DFT results

amorphous SiO2 with 4.1 OH per nm², MoOF4 adsorbed on a full inhibitor layer of (dimethylamino)trimethylsilane (bound by SiMe3(NMe2) + H* → SiC3H9* + C2H7N; 2.8 per nm²), 1.45 nm² cell | rev-vdW-DF2//r2SCAN+rVV10 (remark: not checked against measurements; one patch of a glass that a learned potential made; the slab has a lower form) | adsorption energy for molecular (undissociated) adsorption, negative if favorable -0.40 eV
bare W(110), tetrakis(tert-butoxo)hafnium adsorbed on a full inhibitor layer of bis(dimethylamino)dimethylsilane (bound by SiMe2(NMe2)2 → SiC4H12N* + C2H6N*; 1.3 per nm²), 1.48 nm² cell | r2SCAN+rVV10 (remark: not checked against measurements) | adsorption energy for molecular (undissociated) adsorption, negative if favorable -0.92 eV